DFT results

Calculations on the (Sc<sub>Zr</sub>–Cl<sub>O</sub>) defect complex in m-ZrO<sub>2</sub> (charge +1, spin 1/2, on the O site with 3 Zr at a mean 2.09 Å, about C1 symmetry, nucleus: Zr with 6 O at 2.03 to 2.28 Å and 1 Cl at 2.54 Å, 4.92 Å from the atom with the most spin) with HSE06 (remark: this charge is never the stable one; the isotropic part is numerically unsure by about 3 MHz; the isotropic part lacks core polarization) yield an isotropic ⁹¹Zr HFCC of -10.3 MHz.